Simulation summary

## a-ZrO2-coated a-Al2O3, interstitial H (charge +1; at the interface; nearest its centre are H at 0.0 Å, O at 1.0 Å and O at 2.2 Å) in a stack
PBEsol on HSE06 geometries results
remark: atoms' shifts narrowly missed their lab check; one small model of the interface
defect-induced initial-state ΔE_B(O 1s) for one atom at a distance of 3.1 Å from the defect center: 0.17 eV
defect-induced initial-state ΔE_B(Zr 3d) for one atom at a distance of 3.2 Å from the defect center: 0.19 eV
defect-induced initial-state ΔE_B(O 1s) for one atom at a distance of 3.4 Å from the defect center: 0.20 eV

## polar orthorhombic HfO2 whose cation sites are 12.5% La and 6.25% Ti, with 3.12% of the O sites vacant to compensate, 0 GPa, Hf26La4Ti2O62 quasirandom supercell, single configuration
DFT (r2SCAN) results
remark: the polar phase is strongly distorted
⟨ε^S⟩, static relative permittivity: 25.8
clamped static relative permittivity along a (long axis): 21.7
low-frequency dielectric constant along [010], clamped cell: 27.4
ε_cc(0) at fixed strain, c being the polar axis: 28.4

## surface reaction cyclo[CCHCHCHCH](ads) → cyclo[CCCHCHCH](ads) + H(ads) on Ru(10-11)
rev-vdW-DF2 results
remark: this method missed its lab check
energy barrier for the surface reaction from the adsorbed initial state: 0.59 eV

## m-HfO2, S on the O site, 4e Wyckoff site with mixed coordination by hafnium (3) and oxygen (1), ⟨d⟩ = 2.19 Å over all neighbours
r²SCAN with HSE06 band edges results
remark: an unsure finite-size correction; the host's gap may be too narrow
transition level (6+/4+) above E_v: 0.83 eV
transition level (6+/4+) below E_c: 4.86 eV
transition level (4+/2+) above E_v: 1.39 eV
transition level (4+/2+) below E_c: 4.29 eV

## tetragonal MoSi2 (I4/mmm, #139), suspended (110)-oriented film, 1.13 nm in thickness,, 5 ML, T = 300 K, I ∥ [1-1-1]
PBEsol on rescaled r²SCAN geometries results
remark: not checked against measurements
ballistic conductance normalised to width: 4.99 G₀/nm
specific ballistic conductance G_b/A: 0.342 ×10¹⁵ S/m²
ballistic conductance per unit area relative to bulk: 2.20
bulk-normalized conductivity (CRTA, same τ as bulk): 1.47

## gaseous RhMeF⁻, triplet, anion of: fluoro(methyl)rhodium
r²SCAN-D4//ωB97X-D3(BJ) results
remark: the singlet is spin-contaminated, so the true gap is probably about twice this
ΔE_elec(singlet − triplet): 0.49 eV

## LaB6 (Pm-3m), r2SCAN structure
LAK results
ballistic conductance per unit area across the (001) plane: 0.480 ×10¹⁵ S/m²
ballistic conductance per unit area across the (110) plane: 0.448 ×10¹⁵ S/m²
ballistic conductance per unit area across the (111) plane: 0.456 ×10¹⁵ S/m²

## the aqueous reaction HF + GeHF2(GeH3) → GeF3(GeH3) + H2, undissociated molecules at 1 mol/L in pure water, no explicit solvent
ωB97M-V/SMD//B3LYP-D4 results
remark: checked against only a few measurements; the continuum hydrates HF too weakly
Δ_rG(25 °C): -48.3 kJ/mol
ΔE_elec of reaction: -44.2 kJ/mol

## CH3N(CH2)CH2C(CH2)O(a) → CH2N(CH2)CH2C(CH2)O(a) + H(a) on the Cu(111) facet
rev-vdW-DF2 results
C-H separation at the saddle point for the dissociating bond: 1.80 Å
imaginary frequency of the transition state (magnitude, rigid slab): 657 cm-1
net atomic Bader charges summed over the adsorbate in the transition state: -0.65 e
ZPVE correction to the forward barrier height: -0.19 eV

## layered hexagonal phase of GaN with an yttrium cation fraction of 8.33%, constrained to stay flat, epitaxially strained to the (0001) plane of the wurtzite phase at +2% biaxial strain, single Ga44Y4N48 SQS
r²SCAN+rVV10 results
volume/cation: 22.96 Å3
axial ratio: 1.481
in-plane film stress, averaged over the two in-plane directions (tensile > 0): -8.0 GPa

## Si (Fd-3m), ordered alloy with As on 1 of 16 Si sites, neutral Si15As cell of symmetry F-43m, in tension along [111], other stresses relaxed
DFT (r2SCAN) results
volume strain ε_V in tension at ε = 15%: 10.7 %
volume strain ε_V in tension at ε = 17.5%: 12.9 %
volume strain ε_V in tension at ε = 20%: 15.3 %
volume strain ε_V in tension at ε = 22.5%: 17.9 %

## Cl* on clean β-Si3N4(10-10), adsorbate surface density 0.76 × 10¹⁸ m⁻²
ωB97M-V//r²SCAN+rVV10 results
remark: not checked against measurements
ΔE_ads (negative means binding): -4.06 eV
adsorption energy with respect to 1/2 Cl2(g): -2.81 eV